DFT results

GdLa2B10O19 [C2]; r2SCAN; first-neighbor distance r(B–O): 1.34 angstrom; first-neighbor distance r(Gd–O): 2.34 angstrom; first-neighbor distance r(La–O): 2.38 angstrom
C14 Laves phase Re2Y; r2SCAN; closest Re–Re contact distance: 2.64 angstrom; first-neighbor distance r(Y–Re): 3.14 angstrom
Ag3LiCl6 [Cmmm]; r2SCAN; first-neighbor distance r(Ag–Cl): 2.37 angstrom; first-neighbor distance r(Li–Cl): 2.72 angstrom
Cs3Rb3MgF8 [R-3m]; r2SCAN; first-neighbor distance r(Mg–F): 2.06 angstrom; first-neighbor distance r(Rb–F): 2.74 angstrom; first-neighbor distance r(Cs–F): 2.90 angstrom
ZnPd6Ba2B [R-3m]; r2SCAN; first-neighbor distance r(Pd–B): 2.12 angstrom; first-neighbor distance r(Pd–Zn): 2.64 angstrom; first-neighbor distance r(Ba–Pd): 3.14 angstrom
ZnIrCa2N [P4/mmm]; r2SCAN; first-neighbor distance r(Ir–N): 1.89 angstrom; first-neighbor distance r(Ca–N): 2.50 angstrom; first-neighbor distance r(Ca–Zn): 3.13 angstrom
GaTi2Hf [Cmcm]; r2SCAN; closest Ti–Ti contact distance: 2.72 angstrom; first-neighbor distance r(Ti–Ga): 2.75 angstrom; first-neighbor distance r(Hf–Ga): 2.80 angstrom
C8H12Cl2CuN6 [P2_1/c]; r2SCAN+rVV10; first-neighbor distance r(C–H): 1.07 angstrom; first-neighbor distance r(C–N): 1.32 angstrom; first-neighbor distance r(Cu–N): 1.98 angstrom; first-neighbor distance r(Cu–Cl): 2.31 angstrom
Fe3Ge [I4/mmm]; r2SCAN; closest Fe–Fe contact distance: 2.54 angstrom; first-neighbor distance r(Fe–Ge): 2.54 angstrom
GaSm2SbO7 [Imma]; r2SCAN; first-neighbor distance r(Sb–O): 1.97 angstrom; first-neighbor distance r(Ga–O): 1.99 angstrom; first-neighbor distance r(Sm–O): 2.22 angstrom
C17H14N2O4 [P-1]; r2SCAN+rVV10; first-neighbor distance r(H–O): 1.01 angstrom; first-neighbor distance r(C–H): 1.08 angstrom; first-neighbor distance r(C–O): 1.23 angstrom; first-neighbor distance r(O–N): 1.30 angstrom; first-neighbor distance r(C–N): 1.33 angstrom; closest C–C contact distance: 1.37 angstrom
C4H8ClN [P21/c]; r2SCAN+rVV10; first-neighbor distance r(H–N): 1.04 angstrom; first-neighbor distance r(C–H): 1.07 angstrom; closest C–C contact distance: 1.20 angstrom; first-neighbor distance r(H–Cl): 2.11 angstrom